Task: estimate the hybrid DFT (HSE06) result for ZnHfN2 (space group P3m1).
Answer: calculated band-gap energy 3.36 eV